Within LDA, ordered CdS0.5Se0.5 (P4/mmm, #123) (at 2 GPa) is found to have an average Fermi velocity of 4.066 10⁵ m/s.